First-principles data

YScAlInN4 [Pmm2] was studied in DFT (PBE) (remark: doubtful: the cell and its end members may not have kept one structure), where its mixing energy relative to YScIn2N4 and YScAl2N4 in the Pmm2 structure equals 85.54 meV/atom.